compound  space group  theory  result
Na2LiCeBr6  P21/c  r2SCAN+U  magnetic moment 0.10 μB/atom
C3H8O6P2Zn  P21/c  r2SCAN+rVV10  mean Bader basin volume (Zn) 10.7 Å³; mean Bader basin volume (H) 5.0 Å³; mean Bader basin volume (C) 9.9 Å³; mean Bader basin volume (P) 3.5 Å³; mean Bader basin volume (O) 17.0 Å³